First-principles data

Q: What does HSE06 give for Cl on C's site next to a vacancy of Si in 4H-SiC (space group P63mc) (4H polytype, charge +1, spin 1, on the hexagonal site of Si and the quasi-cubic site of C, about Cs symmetry, nucleus: Si with 4 C at 1.83 to 1.91 Å, 1.83 Å from the atom with the most spin, mean of 4 alike) (remark: the isotropic part lacks core polarization)?
A: The principal ²⁹Si hyperfine value (smallest in size) is 10.8 MHz, the principal ²⁹Si hyperfine value (middle in size) is 11.9 MHz and the principal ²⁹Si hyperfine value (largest in size) is 12.7 MHz.

Q: What does HSE06 give for Pt on Si's site next to interstitial F in diamond cubic Si (space group Fd-3m) (charge 0, spin 1/2, about Cs symmetry, nucleus: Si with 4 Si at 2.34 to 2.37 Å, 4.02 Å from the atom with the most spin, mean of 2 alike) (remark: sensitive to the k-mesh; the isotropic part lacks core polarization)?
A: The principal ²⁹Si hyperfine value (smallest in size) is -12.5 MHz, the principal ²⁹Si hyperfine value (middle in size) is -12.6 MHz and the principal ²⁹Si hyperfine value (largest in size) is -21.9 MHz.

Task: estimate the HSE06 result for v_Si in orthorhombic Si2N2O (space group #36) (charge +1, spin 1/2, about C1 symmetry, nucleus: Si with 1 O at 1.62 Å and 3 N at 1.72 to 1.73 Å, 4.3 Å from the atom with the most spin) (remark: the state is in doubt; the isotropic part lacks core polarization).
Answer: principal ²⁹Si hyperfine value (smallest in size) 0.95 MHz, principal ²⁹Si hyperfine value (middle in size) 1.31 MHz and principal ²⁹Si hyperfine value (largest in size) 1.43 MHz

Q: What does HSE06 give for N_i in β-Si3N4 (charge 0, spin 1/2, about Cs symmetry, nucleus: Si with 4 N at 1.70 to 1.71 Å, 2.81 Å from the atom with the most spin) (remark: the isotropic part lacks core polarization)?
A: The principal ²⁹Si hyperfine value (smallest in size) is 17.9 MHz, the principal ²⁹Si hyperfine value (middle in size) is 18.3 MHz and the principal ²⁹Si hyperfine value (largest in size) is 19.0 MHz.